First-principles data

| crystal | method | Hirshfeld charge of Ni in the first reactant [e] | length of the reacting Si–H bond in the second reactant [Å] | Mayer's bond order for the reacting silicon-hydrogen bond in the second-listed reactant | Hirshfeld partial charge on the Si atom of the second reactant [e] |
|---|---|---|---|---|---|
| oxidative addition reaction Ni(PF<sub>3</sub>)<sub>3</sub> + SiH<sub>4</sub> → NiH(SiH<sub>3</sub>)(PF<sub>3</sub>)<sub>3</sub> in the gas phase | ωB97X-D3(BJ) | -0.19 | 1.48 | 0.96 | 0.29 |